DFT results

| compound | space group | functional | direct absorption onset at α = 1 μm⁻¹ [eV] | calculated absorption onset relative to the band gap [eV] | direct absorption onset at α = 10 μm⁻¹ [eV] | direct absorption coefficient at 589 nm [per μm] | theoretical maximum power conversion efficiency of a 0.5 μm thick solar cell from direct absorption [%] |
|---|---|---|---|---|---|---|---|
| Cu1 O4 P1 Tl1 | #15 | r²SCAN shifted to the HSE06 gap | 3.48 | 0.05 | 3.56 | 0.00 | 1.3 |